Calculated properties

crystal & symmetry & system & theory & remark & hole capture barrier E$_{b}$ (classical, CCD, initial charge state q = +1) [eV] & Marcus activation energy for hole capture by the defect in charge state +1 [eV] \\
\hline
monoclinic HfO2 & P21/c & N on O's site next to interstitial H, on the O site with 3 Hf neighbours at a mean 2.08 Å, net spin 0 μB at charge +2 and 1 μB at charge +1 & DD-r2SCAN & a lower electronic state was found; one charge is never the lowest (negative U); the carrier changes its orbital on the way; one vibration describes it poorly; the host also self-traps holes; such barriers missed their lab check, and real ones can be far lower & 0.20 & 0.11 \\